DFT results

When a neutral Fe vacancy (V_Fe) in CoFe [P6̄m2, no. 187] (36 atoms per supercell) is calculated with r2SCAN+rVV10, the density of states within about 0.4 eV of the Fermi level is 0.940 states/eV per atom, the spin polarisation near the Fermi level is -71.48 %, the net spin moment of the cell is 79.1 μB and the largest spin moment on one atom is 2.853 μB.
When IrCo₂AgAl₄ (112̄0) [R3̄m, no. 166] (film thickness 4.2 Å) is calculated with PBEsol, the surface energy is 1.8 J/m2.
When a neutral O vacancy (next to 1 Ir) in Sc2IrInO8 [Cmmm] (24-atom cell) is calculated with r2SCAN+D3(BJ)-ATM, the density of states within about 0.4 eV of the Fermi level is 0.455 states/eV per atom.
When a substitutional Br impurity at the Te site (Br_Te) (3-fold site) in AsTe₂ [C2/m, no. 12] (1 out of 24) is calculated with r2SCAN, the mean distance from the doped site to its 3 nearest neighbours is 3.035 Å and the change in volume per atom is 1.191 %.
We ran HSE06 on a substitutional Si impurity at the Ge site (Si_Ge) in Sc₃NiGa₃Ge₂ [P31m, no. 157] (1 out of 6) and found that its substitution energy is 0.0 eV.
When a substitutional W impurity at the Sn site (W_Sn) in cubic BaSnO₃ (1 out of 8) is calculated with MS0 (remark: doubtful: it includes the strain energy of another functional's geometry), the substitution energy is 0.3 eV.
When YScGe₂ [Pmc2₁, no. 26] is calculated with optB86b-vdW (remark: doubtful: it includes the strain energy of another functional's geometry), the formation energy is -0.9 eV/atom.
We ran HSE06 on HfV₆Ge₆ [P6/mmm, no. 191] and found that its theoretical gap between filled and empty levels is 0.000 eV.
When the (110) surface of B2 ScZn [Pm-3m] (14.0 Å film) is calculated with r2SCAN, the surface energy is 1.5 J/m2.
When Ca substituting for Zn in Cu2ZnGeTe4 [I-4] (1 in 4) is calculated with PBEsol0 (remark: doubtful), the theoretical widest gap near the Fermi level is 1.395 eV.
When AuNbS3 [P21/m] is calculated with rVV10, the shear modulus (Hill average) is 15.44 GPa, the Young's modulus (Hill average) is 41.73 GPa and the Poisson's ratio (Hill average) is 0.352.
We ran TASK on a neutral Al-on-As antisite defect (Al_As) (next to 2 Al and 2 Ga) in Ga₄AlP₃As₂ [Cm, no. 8] (30 atoms per supercell) (remark: doubtful: the moment doesn't fit the electron count, so bands are partly filled on this k-mesh) and found that its net spin moment of the cell is 0.593 μB and its largest spin moment on one atom is 0.065 μB.
We ran SevenNet-0+D3(BJ) (machine-learned potential) on Cd₂Hg₂SeTe₃ [Cm, no. 8] and found that its volume is 34 Å³/atom.
We ran OFR2 on Mg₅NbO₆ [C2/m, no. 12] (remark: doubtful: it includes the strain energy of another functional's geometry) and found that its formation energy is -2.4 eV/atom.
We ran SevenNet-0 (machine-learned potential) on CoNi2Sn4 [C2/m] and found that its lowest optical phonon at the zone centre (negative if imaginary) is 69.18 cm⁻¹.
We ran r2SCAN+SOC on MgRh₂Al (110) [P4/mmm, no. 123] (film thickness 4.2 Å) and found that its surface energy is 2.0 J/m2.
We ran PBEsol on Hf₃Cr₂N₅ (001) [I4/mmm, no. 139] (film thickness 10.9 Å) and found that its magnetic moment is 0.5 μB/atom.
When a neutral Cd-on-Zn antisite (site 2 of 2) in MgCdZn4O6 [P3] (36-atom cell) is calculated with PBEsol, the theoretical widest gap near the Fermi level is 0.789 eV and the theoretical gap between filled and empty levels is 0.789 eV.
When SnGe₉Si₂ [Cm, no. 8] is calculated with HSE06, the theoretical widest gap near the Fermi level is 0.499 eV and the theoretical gap between filled and empty levels is 0.499 eV.
We ran vdW-DF2 on Ca₂CdBi₂ (100) [Cmc2₁, no. 36] (film thickness 9.5 Å) and found that its electron affinity is 4.0 eV.
We ran PBEsol on Mo₃ScCo₈ [C2, no. 5] (distant dopant pair) and found that its density of states within about 0.4 eV of the Fermi level is 1.036 states/eV per atom, its spin polarisation near the Fermi level is -0.08 %, its net spin moment of the cell is 1.796 μB and its largest spin moment on one atom is 0.521 μB.
When BiRhBr6 [C2] is calculated with LDA, the electron effective mass is 1.50 m_e.
We ran MS-PBEl on Cd₄Au₄InSn₃ [P4̄3m, no. 215] (remark: doubtful) and found that its energy of mixing from CdAuSn and CdAuIn in the F-43m structure is 0.309 meV/atom.
When a substitutional Sb impurity at the Nb site (Sb_Nb) in Nb₂AlC MAX phase [P6₃/mmc, no. 194] (1 out of 16) is calculated with r2SCAN, the substitution energy is 4.9 eV.